Calculations on a Pb-on-Sn substitution (Pb_Sn) in Heusler VCo2Sn (1-in-8 replacement) with DFT (r2SCAN) (remark: doubtful: it includes the strain energy of another functional's geometry) yield a substitution energy of 1.4 eV.

With DFT (PBEsol), we obtain for Cd substituting for Al in AlN (F-43m) (1 in 16) a unit-cell parameter a of 4.417 Å, an average nearest-neighbor distance at the 4-coordinate dopant site of 2.167 Å and a volume change per atom of 2.729 %.

With PBE+D3, we obtain for the (1 1 0) surface of tetragonal SiS2 (I-42d, tetragonal) (12.0 Å thick film) an ionization potential (IP) of 6.5 eV.

With DFT (LDA), we obtain for a P-on-Se substitution (P_Se) in HfSe2 (P-3m1, trigonal) (1-in-18 doping, with -0.75% equibiaxial strain parallel to (0001)) (remark: doubtful: it includes the strain energy of another functional's geometry) a substitution energy of 1.7 eV.